First-principles data

Compound & Symmetry & Method & Remark & Energy of mixing from InSb and AlSb in the Fm-3m structure [meV/atom] \\
\hline
Al$_3$InSb$_4$ (aluminum indium antimonide) & Pm$\bar{3}$m & PET-OMat-S (machine-learned potential) & doubtful: the cell and its end members may not have kept one structure & 33.48 \\